r²SCAN predicts that Mo5CrSi2 in P-4m2 has a bare Drude plasma energy of 5.19 eV, a minimum unscreened ħω_p over polarizations of 5.09 eV, an energy of the lowest-lying plasmon of 22.17 eV, a solar absorptivity of the opaque material of 38 %, a VLT (10 nm film) of 12 % and a width of the photon-energy range with hyperbolic dispersion of 0.00 eV.
r²SCAN gives YCu9Sn2 in P4/mbm a bare Drude plasma energy of 3.13 eV, a minimum unscreened ħω_p over polarizations of 3.05 eV, an energy of the lowest-lying plasmon of 14.11 eV, a −ε1/ε2 at 633 nm of 0.32, a solar absorptivity of the opaque material of 33 % and a VLT (10 nm film) of 18 %.